Calculated properties

## Cd2AsCl (I-42d)
DFT-PBEsol results
computed Eg^dir: 0.608 eV

## Ga5B3As8 (R3m)
GW (G0W0 from PBE) results
computed Eg^dir: 0.864 eV

## RbKLiTiOF5 (Imm2)
DFT-HSE06 results
computed Eg^dir: 6.131 eV

## magnesium boronitride (P4/mmm), at a pressure of 12 GPa
WC results
computed Eg^dir: 0.410 eV